Computed values

Compound & Case & Functional & Remark & Ground-state intrinsic atomic orbital (IAO) charge on the oxygen atom [e] \\
\hline
atomistic model 3 of SiO$_2$ on the (001) surface of silicon & O atom (bonded to 2 Si at 1.59 to 1.70 Å with an angle of 151°; 3.8 Å from the defect's centre; 0.2 Å into the Si from the interface) at a Si vacancy (charge +1; spin moment 1 μB; 3.4 Å into the Si from the interface) in a stack & HSE06 & one small model of the interface; atoms move off their sites; the defect has rebonded away from its first site & -0.84 \\
non-crystalline HfO$_2$ layer over a non-crystalline SiO$_2$ underlayer & O atom (bonded to 3 Hf at 1.99 to 2.24 Å; 3.6 Å from the defect's centre; 3.1 Å into the amorphous HfO2 from the interface) at interstitial O (charge +2; 5.4 Å into the amorphous HfO2 from the interface) in a stack & HSE06 & one small model of the interface; includes a wider rearrangement of the stack & -0.78 \\